The reaction Zn-O + NH3 → Zn-NH2 + H-O of one molecule with one Zn-O bond in InGaZnO4 in the amorphous state (lowest obtained in a survey of bonds of the same type) was studied in PBE0-D3(BJ) on r2SCAN+rVV10 geometries (remark: the same calculation in r2SCAN+rVV10 missed its lab check on reaction energies; a learned potential made the glass; the search is unsure in glasses with a metal; the attacked bond doesn't fully break), where its reaction energy ΔE referenced to the isolated molecule and the bare glass, negative if favorable equals -0.41 eV.

Within optB88-vdW on rev-vdW-DF2 geometries, an ordered monolayer of the sulfonic acid C4H10O3S (R-SO3H → RSO3* + H*, R = butyl, H* on a surface anion) on clean AlN(10-10) surface (remark: not checked against measurements; a small difference, which magnifies errors) is found to have a ΔE per added molecule (2.59 → 3.24 molecules/nm², ΔE < 0 favorable) of -5.9 eV and a ΔE per added molecule (3.24 → 4.32 molecules/nm², ΔE < 0 favorable) of -3.0 eV.